According to r²SCAN, C replacing N (next to 6 Nb) in hexagonal TiNb2N3 (space group P-6m2) (substitution level 1/12) has a DOS within ~0.4 eV of E_F of 0.493 states/eV per atom.
According to PBEsol, a neutral Ta vacancy defect (site 2 of 3) in orthorhombic Ta5Nb6Pd (space group Immm) (24-atom supercell) (remark: doubtful: it relaxed to a cell whose proportions differ from the given one's by over 8%) has a DOS within ~0.4 eV of E_F of 1.047 states/eV per atom.
According to rev-vdW-DF2, Bi replacing Nb in trigonal NbS (space group P3m1) (substitution level 1/18) has a DOS within ~0.4 eV of E_F of 0.629 states/eV per atom.
According to r²SCAN, a neutral C vacancy defect (next to 6 Hf) in trigonal Hf5TaC2 (space group P3m1) (32-atom supercell) has a DOS within ~0.4 eV of E_F of 0.747 states/eV per atom.
At the optB86b-vdW level, neutral Sb on the Ca site in tetragonal CaScSb (space group I4/mmm) (30-atom supercell) shows a DOS within ~0.4 eV of E_F of 0.886 states/eV per atom.
At the r2SCAN+SOC level, Bi replacing Sb (4-fold site) in orthorhombic Ba2Cu4GeSb3 (space group C222) (substitution level 1/9) shows a DOS within ~0.4 eV of E_F of 0.342 states/eV per atom.
At the HISS level, Sc replacing Al (site 2 of 5) in tetragonal TiAl3 (space group I4/mmm) (8.33% Sc doping) shows a DOS within ~0.4 eV of E_F of 0.360 states/eV per atom.
According to PBEsol, neutral C at an interstitial site in triclinic Sc3Se (space group P1) (32-atom supercell) (remark: doubtful: it relaxed to a cell whose proportions differ from the given one's by over 8%) has a DOS within ~0.4 eV of E_F of 1.075 states/eV per atom.
According to vdW-DF-cx, monoclinic SrPbCuO3 (space group C2/c) has a DOS within ~0.4 eV of E_F of 0.155 states/eV per atom.
At the OFR2 level, Mg replacing Sc in cubic ScCu5 (space group F-43m) (25% Mg doping) shows a DOS within ~0.4 eV of E_F of 0.491 states/eV per atom.
According to PBEsol, K replacing Ba (10-fold site) in monoclinic BaIrO3 (space group C2/c) (substitution level 1/6) has a DOS within ~0.4 eV of E_F of 0.608 states/eV per atom.
At the r²SCAN level, rhombohedral Pd2AuSn4 (space group R-3m) shows a DOS within ~0.4 eV of E_F of 0.337 states/eV per atom.
At the LDA level, a neutral Zr vacancy defect in tetragonal Zr2Sn (space group I4/mcm) (24-atom supercell) shows a DOS within ~0.4 eV of E_F of 0.722 states/eV per atom.
According to HSE06, orthorhombic Mg3Al13 (space group Amm2) has a DOS within ~0.4 eV of E_F of 0.311 states/eV per atom.
According to r2SCAN+rVV10, tetragonal TaMnIr2 (space group P4/mmm) has a DOS within ~0.4 eV of E_F of 0.577 states/eV per atom, an electron spin polarization in an energy window around E_F of -19.62 % and a largest on-site spin moment of 3.679 μ_B.
According to r2SCAN+D3(BJ)-ATM, a neutral In vacancy (site 2 of 2) in MgIn2VO6 (space group R3) (40-atom cell) (remark: doubtful: the cell's symmetry or starting geometry may have kept it from a lower structure) has a DOS within ~0.4 eV of E_F of 0.114 states/eV per atom and an electron spin polarization in an energy window around E_F of 72.86 %.
According to HSE06, Sr replacing U in cubic UAl2 (space group Fd-3m) (substitution level 1/8) (remark: doubtful: the cells may be in different spin or electronic states, so their differences needn't come from the stated change) has a DOS within ~0.4 eV of E_F of 0.458 states/eV per atom, an electron spin polarization in an energy window around E_F of 20.56 %, a net spin magnetisation per cell of 23.34 μ_B and a largest on-site spin moment of 2.683 μ_B.
At the LDA level, trigonal Ti3GaCN (space group P-3m1) shows a DOS within ~0.4 eV of E_F of 0.407 states/eV per atom.
According to r²SCAN, monoclinic FeIr2Ga4 (space group C2/m) has a DOS within ~0.4 eV of E_F of 0.361 states/eV per atom, an electron spin polarization in an energy window around E_F of -36.34 % and a largest on-site spin moment of 2.734 μ_B.
At the r²SCAN level, rhombohedral Hf2GaC (space group R3m) shows a DOS within ~0.4 eV of E_F of 0.290 states/eV per atom.
According to vdW-DF3-opt1, P replacing Se in cubic Cu3SbSe4 (space group P-43m) (substitution level 1/16) has a DOS within ~0.4 eV of E_F of 0.459 states/eV per atom.
At the HSE06 level, Cd replacing In (site 2 of 2) in hexagonal Zr3In (space group P63/mmc) (substitution level 1/8) shows a DOS within ~0.4 eV of E_F of 0.731 states/eV per atom.
According to r²SCAN, a neutral Sn-on-Ti antisite (site 3 of 3) in Ti5Ga2Sn (space group Fmmm) (32-atom cell) has a DOS within ~0.4 eV of E_F of 1.037 states/eV per atom.
At the HSEsol level, Ag7Cu2 (space group R-3) (remark: doubtful) shows a DOS within ~0.4 eV of E_F of 0.193 states/eV per atom.
At the PBEsol level, Co replacing Ir in hexagonal MoIr3 (space group P63/mmc) (substitution level 1/18) shows a DOS within ~0.4 eV of E_F of 0.649 states/eV per atom.
At the PBEsol level, tetragonal Nb5Mo3 (space group P4/mmm) shows a DOS within ~0.4 eV of E_F of 0.859 states/eV per atom.
According to PBEsol, a neutral Ni vacancy defect (next to 3 Ag and 8 In) in trigonal PdNi2Ag3In9 (space group P3m1) (45-atom supercell) has a DOS within ~0.4 eV of E_F of 0.320 states/eV per atom.
At the HSE06 level, orthorhombic La2Ag3Ni (space group Pmm2) shows a DOS within ~0.4 eV of E_F of 0.570 states/eV per atom.
According to mBEEF, tetragonal Zr2Si (space group I4/mcm) has a DOS within ~0.4 eV of E_F of 0.555 states/eV per atom.
At the r2SCAN+SOC level, HfZr2Ga2 (space group P4/mbm) shows a DOS within ~0.4 eV of E_F of 0.965 states/eV per atom.
At the BEEF-vdW level, a neutral N vacancy defect (next to 2 Hf and 4 Zr) in triclinic Hf2Zr2N3 (space group P-1) (28-atom supercell) shows a DOS within ~0.4 eV of E_F of 0.406 states/eV per atom.
At the PBEsol level, tetragonal Co4PdSe8 (space group I-4m2) shows a DOS within ~0.4 eV of E_F of 0.553 states/eV per atom.